Simulation summary

Compound	Symmetry	System	Method	Remark	Result
LiTl2TiCl6	R-3	In substituting for Tl, 1 in 8	r2SCAN	doubtful: the run may have ended in a false, metastable or unconverged electronic or spin state	D(E) averaged from about 0.4 eV below to about 0.4 eV above E_F 0.159 states/eV per atom; near-E_F spin polarization 99.82 %; largest on-site spin moment 0.880 Bohr magnetons
IrGe4	P3121, no. 152	point defect Sn_Ir, 1/6 substitution	HSE06	-	D(E) averaged from about 0.4 eV below to about 0.4 eV above E_F 0.247 states/eV per atom
Ag5Al4	I4/mmm	-	PBEsol	-	D(E) averaged from about 0.4 eV below to about 0.4 eV above E_F 0.338 states/eV per atom
Cs2MgSnTe4	I-42m, no. 121	(100)-oriented surface, film thickness 4.5 Å	PBEsol	-	electron affinity χ 3.65 eV
CuAuSn	F-43m, no. 216	-	PBEsol	-	volume per atom 18.6 Å3/atom
MgZnGa	P-6m2, no. 187	point defect Li_Zn, 1/12 substitution	r²SCAN+D3(BJ)	doubtful: the cell's symmetry or starting geometry may have kept it from a lower structure	substitution energy E_sub -0.39 eV
TiMo2S6	Cm, no. 8	ultrathin sheet, 1-layer slab	HISS	-	electron affinity χ 6.04 eV
ordered In0.625Ga0.375As	Pm, no. 6	point defect Sn_As (site 4 of 8), 1/16 substitution	r²SCAN+D3(BJ)-ATM	doubtful: the moment doesn't fit the electron count, so bands are partly filled on this k-mesh	net magnetic moment of the simulation cell (spin only) 0.630 Bohr magnetons; largest on-site spin moment 0.129 Bohr magnetons
B2PAs	Cm, no. 8	neutral point defect V_As, in-plane biaxial strain of +1.2%, (10-10) orientation (pseudocubic {211}), 36-atom simulation cell	rev-vdW-DF2	-	net magnetic moment of the simulation cell (spin only) 0.998 Bohr magnetons; largest on-site spin moment 0.220 Bohr magnetons
CsVCl6	C2/m, no. 12	-	MS0	doubtful: it includes the strain energy of another functional's geometry	ΔH_f -1.36 eV atom⁻¹
La2Rh4AgSb3	P-4m2, no. 115	point defect Y_La, 1/8 substitution	r2SCAN	-	lattice constant a 4.377 angstrom; c lattice constant 11.03 angstrom; mean distance between the dopant and its 16 nearest neighbours 3.411 angstrom; volume change per atom -0.641 %
RbMgCrBr6	-	(11-20)-oriented slab, roughly 10 Å in thickness, outermost Br sites occupied by Cl	HSE06	-	largest on-site spin moment 3.034 Bohr magnetons
FeRhNi6	P-6m2, no. 187	neutral point defect V_Ni (site 1 of 2), supercell of 24 atoms	PBEsol	-	D(E) averaged from about 0.4 eV below to about 0.4 eV above E_F 1.181 states/eV per atom; near-E_F spin polarization -49.73 %; net magnetic moment of the simulation cell (spin only) 22.21 Bohr magnetons; largest on-site spin moment 2.980 Bohr magnetons
Ac2S2Te	P-3m1, no. 164	(10-11)-oriented surface, film thickness 11.1 Å	r²SCAN+SOC	-	electron affinity χ 1.45 eV
BaPdS2	Cmcm, no. 63	-	optPBE-vdW	-	ΔH_f -1.39 eV atom⁻¹
ordered Cd0.8Hg0.2S0.2Te0.8	R3m, no. 160	(11-20)-oriented surface, film thickness 4.5 Å	HSE06	-	VBM depth below vacuum 5.86 eV
MgCo6P4	P-6m2	S substituting for P (9-fold site), 1 in 12	r2SCAN	-	substitution energy E_sub 1.43 eV
W4Rh5Zn	P4/mmm, no. 123	point defect Ag_Rh (site 2 of 3), 10% Ag substitution	PBEsol	-	D(E) averaged from about 0.4 eV below to about 0.4 eV above E_F 0.565 states/eV per atom
Y2ZnGa3	P3m1, no. 156	(11-20)-oriented surface, film thickness 8.7 Å	PBEsol	-	theoretical bandgap energy 0.00 eV
LaIrZn	Pnma, no. 62	(001)-oriented surface, film thickness 12.3 Å	r2SCAN	-	WF 2.46 eV
CuI2Br	P21/m, no. 11	-	r2SCAN	-	volume per atom 32.8 Å3/atom
BeCdSn2As4	I-4, no. 82	-	PET-OMat-S+D3(BJ) (machine-learned potential)	-	bulk elastic modulus 59 GPa
Rh3InPbS2	R-3m, no. 166	neutral point defect V_Pb, supercell of 28 atoms	r2SCAN	-	average nearest-neighbor outward relaxation at the defect site 0.128 angstrom; maximum host-atom displacement Δr_max 0.151 angstrom
Cs2WClBr5	I4mm, no. 107	point defect K_Cs, 1/8 substitution	r²SCAN+SOC	-	D(E) averaged from about 0.4 eV below to about 0.4 eV above E_F 0.672 states/eV per atom